The point defect Nb(Y) in M'-yttrium tantalate (P2/c, monoclinic) (substituted fraction x = 1/4) was studied in PET-OMat-S (machine-learned potential), where its substitution energy E_sub equals 5.29 eV.
In experiments on undoped Mg2SiO4 (forsterite, Pnma), the band gap is 8.4 eV (single crystal). The point defect Ti(Si) in Mg₂SiO₄ (magnesium orthosilicate) (Cmc2₁, orthorhombic) (substituted fraction x = 1/10) was studied in r2SCANh, where its calculated widest gap in the density of states around E_F equals 4.190 eV and its calculated energy separation between the highest filled and lowest empty states equals 4.190 eV.
a (001)-oriented intermetallic AuAg₃ surface (Cmcm, orthorhombic) (film thickness 4.7 Å) was studied in TM, where its DOS near E_F (about ±0.2 eV) equals 0.283 states/eV per atom.
Within DFT (PBEsol), a (110)-oriented intermetallic TaAu₂Cu surface (P4mm, tetragonal) (film thickness 10.1 Å) is found to have a DOS near E_F (about ±0.2 eV) of 0.665 states/eV per atom.
Experiment gives V6C5 (phase not stated) a band gap of 0 eV (metallic, no gap). Within hybrid DFT (HSE06), monoclinic V₆C₅ (C2/m, monoclinic) is found to have a calculated band gap E_g of 0.00 eV.
Within DFT (PBEsol), the point defect P(C) in AlZr₃C₂ MAX phase (P6₃/mmc, hexagonal) (substituted fraction x = 1/12) is found to have a DOS near E_F (about ±0.4 eV) of 0.318 states/eV per atom.
intermetallic SrPd₂Ga (R3̄m, rhombohedral) was studied in DFT (PBEsol), where its DOS near E_F (about ±0.4 eV) equals 0.397 states/eV per atom.
Within DFT (r2SCAN), the point defect Hᵢ (q = 0) in intermetallic Mg₁₂RhIn₃ (P4/mmm, tetragonal) (simulation box of 32 atoms) is found to have a DOS near E_F (about ±0.4 eV) of 0.391 states/eV per atom.
Within DFT (r2SCAN), ThCsS₂F (P2₁/m, monoclinic) is found to have a volume per atom of 31.8 Å3/atom.
The (10-10) surface of Zr2RuGa3 (P63/mmc) (13.5 Å film) was studied in DFT (r2SCAN), where its average nearest-neighbor distance equals 2.714 angstrom, its vertical distance between the film's topmost and bottommost nuclei equals 12.41 angstrom and its separation of the closest pair of atoms equals 2.526 angstrom.
ZrPd3Hg4 (I4/mmm) was studied in hybrid DFT (HSE06) (remark: doubtful: it includes the strain energy of another functional's geometry), where its formation energy per atom equals -0.18 eV per atom.
A thin (110)-oriented layer of intermetallic Ta₂W (t_film ≈ 9 Å, surface ∥ parent {611}_cubic, outermost W → Mn) was studied in DFT (PBEsol), where its DOS near E_F (about ±0.2 eV) equals 1.036 states/eV per atom, its spin polarization near the Fermi level equals -1.75 % and its largest on-site spin moment equals 2.874 μB.
Within DFT (PBEsol), a (100)-oriented intermetallic BaSr₄Ca₈ surface (C2/m, monoclinic) (film thickness 12.6 Å) is found to have an average nearest-neighbor distance of 3.824 angstrom, a vertical distance between the film's topmost and bottommost nuclei of 12.08 angstrom and a separation of the closest pair of atoms of 3.690 angstrom.
Within DFT (r2SCAN), the (010) face of Pd₃Te₂ (palladium telluride) (Ibam, orthorhombic) (film thickness 16.4 Å) is found to have a calculated band gap E_g of 0.00 eV.
The point defect Va(Eu) (q = 0) in EuCl₂ (europium(II) chloride) (Pnma, orthorhombic) (simulation box of 24 atoms) was studied in DFT (PBEsol), where its total magnetic moment per cell equals 47 μB and its largest on-site spin moment equals 6.670 μB.
Within DFT (r2SCAN), the point defect Sc(Mo) (5-fold site) in Mo₂TlO₂Cl₇ (P1̄, triclinic) (substituted fraction x = 1/8) is found to have a total magnetic moment per cell of 5 μB and a largest on-site spin moment of 0.821 μB.